First-principles data

At the ωB97M-V//PBE0-D3(BJ) level, gaseous MnCp(CO)2(py) (py: pyridine) shows a ground-state spin multiplicity of 1.

At the ωB97M-V//ωB97X-D3(BJ) level, gaseous MoOF⁺ (cation of: fluorooxomolybdenum) shows a ground-state spin multiplicity of 3.

At the ωB97M-V//ωB97X-D3(BJ) level, gaseous FeF(CO)⁻ (anion of: carbonylfluoroiron) (remark: spin-contaminated) shows a ground-state spin multiplicity of 3.

At the ωB97M-V//ωB97X-D3(BJ) level, gaseous HfCl2(NEtMe)⁺ (rearranged, cation of: dichloro(ethylmethylamido)hafnium) shows a ground-state spin multiplicity of 1.

According to ωB97M-V//ωB97X-D3(BJ), gaseous TiCl3⁻ (anion of: titanium trichloride) has a ground-state spin multiplicity of 3.

According to ωB97M-V//ωB97X-D3(BJ), gaseous V(O)H2⁻ (anion of: dihydridooxovanadium) has a ground-state spin multiplicity of 3.

According to ωB97M-V//ωB97X-D3(BJ), gaseous W(N(SiH3)2)Cl4 has a ground-state spin multiplicity of 2.

At the ωB97M-V//ωB97X-D3(BJ) level, gaseous Co(tmeda)(HCOO)Cl (tmeda: tetramethylethylenediamine) shows a ground-state spin multiplicity of 4.

According to ωB97M-V//ωB97X-D3(BJ), gaseous Si(NsBu2)⁻ (anion of: (di-sec-butylamido)silicon) (remark: a ground state's spin is unsure) has a ground-state spin multiplicity of 3.

According to ωB97M-V//PBE0-D3(BJ), gaseous Mo(NH2)5 has a ground-state spin multiplicity of 2.

At the ωB97M-V//PBE0-D3(BJ) level, gaseous MnCp(CO)2(CNMe) (CNMe: methyl isocyanide) shows a ground-state spin multiplicity of 1.

According to ωB97M-V//PBE0-D3(BJ), gaseous Fe(iPr-amd)2 (iPr-amd: N,N'-diisopropylacetamidinato) has a ground-state spin multiplicity of 5.

According to ωB97M-V//ωB97X-D3(BJ), gaseous Mo(CNMe)⁺ (cation of: (methyl isocyanide)molybdenum) has a ground-state spin multiplicity of 6.

According to ωB97M-V//ωB97X-D3(BJ), gaseous PtS2 (name: platinum disulfide) (remark: spin-contaminated) has a ground-state spin multiplicity of 1.

At the ωB97M-V//ωB97X-D3(BJ) level, gaseous TiCl(OEt) (name: chloro(ethoxo)titanium) shows a ground-state spin multiplicity of 3.

According to ωB97M-V//ωB97X-D3(BJ), gaseous Mo(CH3O)(OH)F2 has a ground-state spin multiplicity of 3.

At the ωB97M-V//ωB97X-D3(BJ) level, gaseous Rh(CH3C(O)CHC(CH2)O)(C2H4)2 shows a ground-state spin multiplicity of 2.

At the ωB97M-V//ωB97X-D3(BJ) level, gaseous IrCl2Br2 (name: dibromodichloroiridium) (remark: a ground state's spin is unsure) shows a ground-state spin multiplicity of 2.

At the ωB97M-V//PBE0-D3(BJ) level, gaseous AsI shows a ground-state spin multiplicity of 3.

At the ωB97M-V//ωB97X-D3(BJ) level, gaseous ZrCpF2⁻ (anion of: (cyclopentadienyl)difluorozirconium) shows a ground-state spin multiplicity of 1.

At the ωB97M-V//ωB97X-D3(BJ) level, gaseous PdO(OH)⁻ (anion of: hydroxooxopalladium) shows a ground-state spin multiplicity of 3.

According to ωB97M-V//ωB97X-D3(BJ), gaseous CoFCl (name: chlorofluorocobalt) has a ground-state spin multiplicity of 4.

At the ωB97M-V//ωB97X-D3(BJ) level, gaseous Ru(allyl)(CO)⁺ (cation of: (allyl)(carbonyl)ruthenium) shows a ground-state spin multiplicity of 1.

At the ωB97M-V//PBE0-D3(BJ) level, gaseous TaBr4 shows a ground-state spin multiplicity of 2.

At the ωB97M-V//ωB97X-D3(BJ) level, gaseous MoOClBr (name: bromochlorooxomolybdenum) shows a ground-state spin multiplicity of 3.

According to ωB97M-V//ωB97X-D3(BJ), gaseous CrOCl3⁺ (cation of: trichlorooxochromium) has a ground-state spin multiplicity of 1.

At the ωB97M-V//ωB97X-D3(BJ) level, gaseous TiH2F⁺ (rearranged, cation of: fluorodihydridotitanium) shows a ground-state spin multiplicity of 3.

At the ωB97M-V//ωB97X-D3(BJ) level, gaseous FeCpMe(CO) (name: carbonyl(cyclopentadienyl)(methyl)iron) shows a ground-state spin multiplicity of 3.

According to ωB97M-V//ωB97X-D3(BJ), gaseous CoClBr⁻ (anion of: bromochlorocobalt) has a ground-state spin multiplicity of 3.

At the ωB97M-V//ωB97X-D3(BJ) level, gaseous MoCl2(NCMe)2⁻ (anion of: bis(acetonitrile)dichloromolybdenum) (remark: a ground state's spin is unsure; the ion is at best metastable) shows a ground-state spin multiplicity of 4.

At the ωB97M-V//ωB97X-D3(BJ) level, gaseous Mo(NMe2)3 (name: tris(dimethylamido)molybdenum) shows a ground-state spin multiplicity of 4.

According to ωB97M-V//ωB97X-D3(BJ), gaseous TaCl4 has a ground-state spin multiplicity of 2.